DFT results

At the SOGGA level, rock-salt ScS (space group Fm-3m) shows a density of electronic states g(E) within roughly 0.4 eV on either side of the Fermi level of 0.519 states/eV per atom.
At the HSE level, In on the Nb site (In<sub>Nb</sub>) in α-NbPd<sub>3</sub> (1 in 9) shows a substitution energy of -0.28 eV.
At the r²SCAN level, Nb<sub>3</sub>Mo<sub>3</sub>Si<sub>2</sub> (space group R32, no. 155) shows a cell length a of 7.047 angstrom, a c lattice constant of 8.646 angstrom, a D<sub>calc</sub> of 8.342 g/cc, an average nearest-neighbor distance ⟨d<sub>NN</sub>⟩ of 2.565 angstrom and an avg. distance from Nb to its 14 NNs of 2.899 angstrom.
According to HSE, Cu2ZnGeS2Te2 (space group P1) has an absorption edge at α = 10 μm⁻¹ of 1.795 eV, a spectral reflectance at 589 nm of 32.70 %, a refractive index at 589 nm of 3.412, a k at 589 nm of 0.901, a refractive index at 193 nm of 2.128 and a k at 193 nm of 1.934.
At the TASK level, P on the S site (P<sub>S</sub>) (site 3 of 3) in Ba<sub>2</sub>HgS<sub>3</sub> (space group Pnma, no. 62) (8.33% P) (remark: doubtful) shows a computed largest spacing between adjacent energy levels near the Fermi level of 1.260 eV.
At the GGA-PBEsol level, a neutral missing Pd atom (v<sub>Pd</sub>) (12-fold site) in Pd<sub>5</sub>SnGe (space group P4/mmm, no. 123) (28-atom cell) shows a density of electronic states g(E) within roughly 0.4 eV on either side of the Fermi level of 0.252 states/eV per atom.
According to GGA-PBEsol, Ge substituting for Al in TiPtAl (space group P63/mmc) (1 in 12) has a density of electronic states g(E) within roughly 0.4 eV on either side of the Fermi level of 0.722 states/eV per atom.
At the SOGGA level, S on the I site (S<sub>I</sub>) (site 2 of 5) in NbI<sub>5</sub> (space group P2<sub>1</sub>/c, no. 14) (1 in 20) (remark: doubtful: it includes the strain energy of another functional's geometry) shows a substitution energy of 0.94 eV.
At the GGA-PBEsol level, ordered Mg<sub>0.5</sub>Cd<sub>0.5</sub>S(010) surface (space group Pmmn, no. 59) (13.2 Å film) shows an electron affinity χ of 4.16 eV.
At the r²SCAN level, W on the Hf site (W<sub>Hf</sub>) in HfNb<sub>4</sub>MoN<sub>6</sub> (space group R3, no. 146) (1 in 4) (remark: doubtful) shows a substitution energy of 3.61 eV.
According to GGA-PBEsol, CaHgBr2 (space group R-3m) (remark: without LO-TO splitting) has a maximum zone-center phonon frequency (no LO-TO splitting) of 234 cm^-1.
At the rVV10 level, Bi on the Zr site (Bi<sub>Zr</sub>) in ordered Hf<sub>0.75</sub>Zr<sub>0.25</sub>S<sub>1.75</sub>Te<sub>0.25</sub> (space group P3m1, no. 156) (1 in 4) shows a substitution energy of 3.95 eV.
According to GGA-PBEsol, Nb<sub>8</sub>Ni (space group I4/mmm, no. 139) has a density of electronic states g(E) within roughly 0.2 eV on either side of the Fermi level of 0.980 states/eV per atom, a Hill-averaged shear modulus G<sub>H</sub> of 46.71 GPa, an aggregate Young's modulus Y (VRH) of 129.4 GPa, a single-crystal elastic constant C11 of 254.3 GPa, a single-crystal elastic constant C12 of 168.2 GPa and a single-crystal elastic constant C13 of 144.0 GPa.
At the HISS level, MgCd4Se2Te3 (space group Cm) shows a computed bandgap energy of 1.94 eV.
According to PET-OMat-S (machine-learned potential), Ge<sub>4</sub>C(110) surface (space group C2/m, no. 12) (7.2 Å film) has a surface energy per unit area of 0.77 J m-2.
At the OFR2 level, a neutral Zn-on-Zr antisite (Zn<sub>Zr</sub>) (site 2 of 3) in YZr<sub>5</sub>Zn<sub>6</sub> (space group Immm, no. 71) (24-atom cell) shows a density of electronic states g(E) within roughly 0.4 eV on either side of the Fermi level of 0.660 states/eV per atom.
According to r²SCAN, neutral C in an interstitial position (C<sub>i</sub>) in BaAu<sub>3</sub>Si (space group I4mm, no. 107) (25-atom cell, from the pure elements) has an E<sub>form</sub> of 4.39 eV.
According to r²SCAN, a neutral missing Ga atom (v<sub>Ga</sub>) (site 1 of 6) in Ga<sub>6</sub>N<sub>4</sub>PAs (space group P3m1, no. 156) (36-atom cell) (remark: doubtful: the moment doesn't fit the electron count, so bands are partly filled on this k-mesh) has a net μ<sub>spin</sub> per cell of 1.753 μ_B and a largest atomic spin magnetic moment of 0.380 μ_B.
According to r²SCAN+D3(BJ)-ATM, Pt<sub>3</sub>Se<sub>4</sub>Te<sub>2</sub> (space group Cm, no. 8) has a density of electronic states g(E) within roughly 0.2 eV on either side of the Fermi level of 0.268 states/eV per atom.
At the r²SCAN level, N substituting for S (next to 2 Cd and 2 Hg) in Cd2HgZnS4 (space group P-4m2) (1 in 16) shows a cell length a of 4.006 angstrom, a c lattice constant of 11.64 angstrom, an average nearest-neighbor distance at the 4-coordinate dopant site of 2.188 angstrom and a relative variation of the volume per atom of -2.913 %.
At the HISS level, Sn on the vanadium site (Sn<sub>V</sub>) (12-fold site) in LaVOSe<sub>2</sub> (space group C2/m, no. 12) (1 in 6) shows a net μ<sub>spin</sub> per cell of 11 μ_B and a largest atomic spin magnetic moment of 2.618 μ_B.
At the HSE level, Sc<sub>4</sub>Ni<sub>5</sub>Zn(110) surface (space group P4/mmm, no. 123) (6.6 Å film) shows a vacuum work function of 3.79 eV.
According to r²SCAN, the (100) surface of ScCo4Sb2 (space group P42/mnm) (10.9 Å film) has a density of electronic states g(E) within roughly 0.2 eV on either side of the Fermi level of 0.458 states/eV per atom, a DOS spin polarization near E<sub>F</sub> of -48.35 % and a largest atomic spin magnetic moment of 1.996 μ_B.
According to GGA-PBEsol, KNi<sub>2</sub>Sb<sub>2</sub>P<sub>2</sub> (space group Immm, no. 71) has a mean atomic volume of 22.1 Å³ per atom.
At the PBEsol+DMFT level, Ba<sub>3</sub>ZrFe<sub>2</sub>O<sub>9</sub> (space group P-3m1, no. 164) shows a largest screened d-shell local moment in the paramagnetic phase of 3.871 μ_B and a largest instantaneous d-shell moment m<sub>inst</sub> of 4.019 μ_B.
At the r²SCAN level, the (100) surface of Ca2Ir2Ni (space group Immm) (4.3 Å film) shows a surface energy per unit area of 1.35 J m-2.
At the r²SCAN level, KMoPO<sub>5</sub>Cl(100) surface (space group P4/nmm, no. 129) (6.4 Å film) shows a surface energy per unit area of 0.21 J m-2.
At the HLE17 level, the (10-10) surface of Ba2SrS3 (space group P-3m1) (3.8 Å film) shows a computed smallest direct gap of 2.232 eV.
At the GGA-PBEsol level, a neutral missing Au atom (v<sub>Au</sub>) (13-fold site) in Au<sub>4</sub>Ag<sub>3</sub>Al (space group P4/mmm, no. 123) (32-atom cell) shows a density of electronic states g(E) within roughly 0.4 eV on either side of the Fermi level of 0.283 states/eV per atom.
According to GGA-PBEsol, Y<sub>4</sub>Zn<sub>3</sub>Sn(10-10) surface (space group R-3m, no. 166) (7.3 Å film) has a vacuum work function of 3.37 eV.
At the r²SCAN+rVV10 level, FrLuSe<sub>2</sub>(11-20) surface (space group R-3m, no. 166) (10.3 Å film) shows an IP of 4.15 eV.
According to rMS-RPBEl, a neutral missing Zn atom (v<sub>Zn</sub>) (site 1 of 3) in Ba<sub>2</sub>Pt<sub>3</sub>PdZn<sub>4</sub> (space group P-4m2, no. 115) (30-atom cell, from the pure elements) (remark: doubtful: it includes the strain energy of another functional's geometry) has an E<sub>form</sub> of 1.35 eV.